DFT results

1. Al4InGa3N8 in P-4: MACE-MPA-0 (machine-learned potential) mixing energy relative to In₅Ga₃N₈ and Al₅Ga₃N₈ in the P4̄ structure 12.37 meV per atom